Relaxed structures from a DFT study of Bi on Si's site next to a vacancy of Si in Si (Fd-3m)

They can include metastable forms and reference structures, such as a clean host or a free molecule. Learned potentials proposed many of the starting structures, and made any amorphous part.

A periodic cell (BiSi254, charge -1, net moment 2 μB), relaxed in r2SCAN:
255
Lattice="-10.8885 10.8885 10.8885 10.8885 -10.8885 10.8885 10.8885 10.8885 -10.8885" pbc="T T T"
Si 9.526 9.527 -9.527
Si 10.889 8.167 -8.165
Si 9.528 6.805 -6.803
Si 6.804 9.527 -6.805
Si 9.518 12.251 -6.811
Si 10.875 10.889 -5.453
Si 10.891 5.448 -5.438
Si 5.444 5.454 -5.431
Si 8.167 8.168 -5.441
Si 5.443 10.89 -5.444
Si 9.528 4.084 -4.08
Si 14.97 4.086 -4.079
Si 6.806 6.811 -4.074
Si 12.253 6.809 -4.073
Si 4.082 9.528 -4.082
Si 9.53 9.526 -4.079
Si 6.805 12.251 -4.083
Si 4.084 14.972 -4.083
Si 5.446 2.722 -2.724
Si 10.892 2.727 -2.717
Si 16.334 2.724 -2.722
Si 2.723 5.441 -2.723
Si 8.171 5.448 -2.717
Si 13.62 5.456 -2.709
Si 5.444 8.171 -2.717
Si 10.9 8.176 -2.708
Si 2.72 10.888 -2.721
Si 8.168 10.89 -2.722
Si 5.442 13.61 -2.721
Si 9.527 1.362 -1.361
Si 14.973 1.364 -1.358
Si 1.367 4.075 -1.362
Si 6.806 4.083 -1.361
Si 12.252 4.092 -1.357
Si 4.082 6.805 -1.36
Si 9.535 6.809 -1.357
Si 1.359 9.526 -1.36
Si 6.807 9.529 -1.358
Si 4.082 12.249 -1.36
Si 1.36 14.972 -1.361
Si 0 -0.001 -0.001
Si 5.443 0 0
Si 10.888 0.001 0.001
Si 16.332 0.001 0
Si 2.726 2.717 0
Si 8.165 2.721 0.002
Si 13.612 2.727 0.002
Si 0.009 5.431 0
Si 5.445 5.444 0.001
Si 10.894 5.45 0.01
Si 2.72 8.165 0.001
Si 8.171 8.169 0.002
Si -0.004 10.885 0.003
Si 5.444 10.888 0
Si 2.72 13.61 0.001
Si 0.003 16.337 0.002
Si 4.083 -1.36 1.362
Si 9.526 -1.361 1.362
Si 14.972 -1.362 1.361
Si 1.36 1.361 1.362
Si 6.804 1.36 1.362
Si 12.25 1.363 1.361
Si 17.691 1.364 1.36
Si 4.083 4.083 1.362
Si 9.527 4.083 1.36
Si 14.971 4.093 1.361
Si 1.358 6.805 1.362
Si 6.807 6.806 1.361
Si 12.265 6.821 1.352
Si 4.082 9.528 1.361
Si 9.537 9.528 1.361
Si 1.359 12.249 1.362
Si 6.807 12.247 1.36
Si -1.358 14.975 1.361
Si 4.082 14.971 1.361
Si 1.364 17.697 1.361
Si 5.443 -2.723 2.724
Si 10.888 -2.723 2.722
Si 16.332 -2.723 2.723
Si 2.721 0 2.724
Si 8.165 0 2.724
Si 13.612 0.001 2.721
Si 19.049 0 2.718
Si -0.003 2.723 2.721
Si 5.443 2.721 2.724
Si 10.888 2.724 2.723
Si 16.33 2.727 2.72
Si 2.721 5.445 2.722
Si 8.167 5.444 2.723
Si 13.609 5.453 2.724
Si -0.006 8.168 2.72
Si 5.445 8.168 2.72
Si 10.897 8.165 2.724
Si -2.714 10.892 2.744
Si 2.72 10.888 2.723
Si 8.171 10.886 2.72
Si -0.002 13.61 2.726
Si 5.444 13.605 2.718
Si -2.723 16.331 2.726
Si 2.722 16.333 2.723
Si 4.082 -4.084 4.086
Si 9.528 -4.085 4.084
Si 14.971 -4.085 4.084
Si 1.36 -1.362 4.086
Si 6.804 -1.362 4.085
Si 12.252 -1.361 4.08
Si 4.082 1.361 4.085
Si 9.527 1.361 4.084
Si 14.971 1.363 4.083
Si 1.358 4.084 4.084
Si 6.805 4.084 4.084
Si 12.251 4.086 4.081
Si -1.372 6.809 4.08
Si 4.083 6.808 4.08
Si 9.53 6.808 4.081
Si 1.358 9.527 4.084
Si 6.807 9.528 4.082
Si -1.35 12.245 4.098
Si 4.082 12.249 4.084
Si -4.088 14.984 4.099
Si 1.36 14.973 4.086
Si 6.806 14.963 4.077
Si 8.165 -2.725 5.446
Si 13.61 -2.723 5.444
Si 5.441 -0.003 5.448
Si 10.892 -0.002 5.441
Si -2.728 2.727 5.44
Si 2.718 2.722 5.446
Si 8.164 2.721 5.447
Si 13.609 2.724 5.445
Si -0.007 5.448 5.441
Si 5.442 5.448 5.441
Si 10.888 5.444 5.444
Si 16.322 5.45 5.439
Si -2.736 8.176 5.432
Si 2.721 8.167 5.444
Si 8.167 8.165 5.445
Si 13.609 8.165 5.436
Si 5.445 10.888 5.444
Si 10.894 10.879 5.438
Si -2.722 13.612 5.447
Si 2.723 13.612 5.447
Si 5.444 16.32 5.435
Si 2.723 -2.72 5.45
Si 0.009 10.889 5.457
Si 6.8 -4.098 6.794
Si 12.249 -4.085 6.805
Si 4.083 -1.361 6.816
Si 9.53 -1.36 6.802
Si 1.345 1.357 6.794
Si 6.803 1.359 6.807
Si 12.249 1.361 6.805
Si -1.365 4.084 6.804
Si 4.083 4.087 6.802
Si 9.527 4.083 6.805
Si -4.088 6.809 6.797
Si 1.358 6.805 6.805
Si 6.805 6.805 6.805
Si 12.251 6.808 6.802
Si -1.366 9.526 6.802
Si 4.083 9.527 6.806
Si 9.527 9.529 6.805
Si -4.087 12.247 6.801
Si 6.806 12.25 6.805
Si 1.367 12.251 6.814
Si 8.167 -5.447 8.166
Si 5.447 -2.744 8.158
Si 10.886 -2.725 8.167
Si 2.7 0.004 8.158
Si 8.169 -0.003 8.163
Si -0.003 2.723 8.166
Si 5.441 2.726 8.163
Si 10.885 2.721 8.168
Si -2.728 5.448 8.162
Si 2.718 5.443 8.167
Si 8.164 5.442 8.168
Si 13.609 5.444 8.165
Si -5.447 8.169 8.162
Si -0.004 8.168 8.165
Si 5.443 8.165 8.167
Si 10.888 8.165 8.165
Si -2.723 10.89 8.165
Si 2.726 10.889 8.172
Si 8.165 10.887 8.167
Si 9.527 -9.527 9.527
Si 6.802 -6.801 9.531
Si 9.539 -4.098 9.532
Si 6.85 -1.415 9.483
Si -1.357 1.358 9.531
Si 4.029 1.407 9.482
Si 9.525 1.359 9.53
Si -4.084 4.083 9.527
Si 1.345 4.095 9.532
Si 6.803 4.082 9.53
Si -6.806 6.806 9.525
Si -1.37 6.811 9.526
Si 4.082 6.803 9.528
Si 9.527 6.805 9.527
Si -9.527 9.528 9.525
Si -4.086 9.529 9.525
Si 1.36 9.527 9.528
Si 6.804 9.527 9.529
Si -6.804 12.247 9.525
Si 4.069 -4.054 9.559
Si 1.39 -1.374 9.559
Si 8.166 -8.165 10.887
Si 5.444 -5.432 10.888
Si 8.174 -2.744 10.885
Si 0.012 0.001 10.888
Si -2.721 2.722 10.887
Si 2.7 2.731 10.885
Si 8.17 2.726 10.891
Si -5.445 5.444 10.887
Si 5.441 5.441 10.892
Si -0.013 5.454 10.888
Si -8.165 8.168 10.888
Si -2.728 8.171 10.888
Si 2.721 8.165 10.889
Si 8.165 8.165 10.889
Si 2.768 -2.676 10.966
Bi 5.074 -0.369 11.259
Si 9.516 -1.361 12.25
Si 4.083 4.073 12.25
Si 9.523 -6.802 12.251
Si 6.774 -4.054 12.263
Si 1.389 1.33 12.263
Si 6.85 1.407 12.304
Si -1.359 4.079 12.251
Si -4.084 6.805 12.25
Si 1.36 6.803 12.25
Si 6.804 6.803 12.251
Si 8.152 -5.432 13.601
Si 5.367 -2.676 13.565
Si 2.767 -0.075 13.565
Si 0.011 2.709 13.601
Si 5.447 2.731 13.633
Si -2.722 5.441 13.61
Si 2.724 5.439 13.609
Si 6.773 -1.374 14.943
Si 4.07 1.33 14.943
Si 6.801 -6.797 14.969
Si 4.092 -4.067 14.956
Si 1.377 -1.352 14.956
Si -1.353 1.357 14.969
Si 1.364 4.073 14.968
Si 5.444 0.001 16.32
Si -2.718 2.717 16.329
Si 2.732 2.709 16.321
Si 0.003 5.438 16.33
Si 4.083 -1.361 17.684
Si 1.364 1.357 17.686
Si -1.36 4.08 17.693
Si 4.081 4.079 17.691
Si 2.724 -0.002 19.05
Si 0.003 2.717 19.05
